O3-NaCoO2 [R-3m], +1% biaxial strain in the (0001) plane, other dimensions held by PBEsol (remark: doubtful) → hole effective mass m_h* harmonically averaged over directions 5.272 m0
lithium fluoride [Fm-3m] by GLLB-SC (remark: doubtful: the pseudopotential, basis or grid may have caused an error) → hole effective mass m_h* harmonically averaged over directions 1.481 m0
CdCSe3 [R-3c] by r2SCAN → hole effective mass m_h* harmonically averaged over directions 0.742 m0
zinc blende indium phosphide [F-43m], -1.5% strain applied along the [001] axis by PBE+D3 → hole effective mass m_h* harmonically averaged over directions 0.117 m0, E_strain 0.940 meV/atom, uniaxial normal stress (compression negative) -0.757 GPa; vs measured: unstrained InP (sphalerite, F-43m): hole mass = 0.4 m_e
B2PSb [R3m] by r²SCAN+D4 → hole effective mass m_h* harmonically averaged over directions 0.241 m0
cubic diamond (carbon), under biaxial strain of -1.6% in the (001) plane by r2SCAN → hole effective mass m_h* harmonically averaged over directions 0.313 m0, E_strain 12.08 meV/atom, average of the two in-plane principal stresses (tension taken as positive) -20.51 GPa; vs measured: C (diamond, Fd-3m): hole mass = 1.1 m_e (single crystal, effective mass from Hall data, natural p-type, Hall measurements)
NaNGeO [R3m] by LAK → hole effective mass m_h* harmonically averaged over directions 1.438 m0
Rb2NaRhF6 [Fm-3m], on the lattice of K2NaRhF6 by LDA (VWN) → hole effective mass m_h* harmonically averaged over directions 6.185 m0